How well do first-principles methods describe MnPt2Ga (Fm-3m)?

Lattice constant a: experiment: 6.16 Å (L21, 298 K) | calculated: DFT-PBEsol 6.134 Å; DFT-r2SCAN 6.189 Å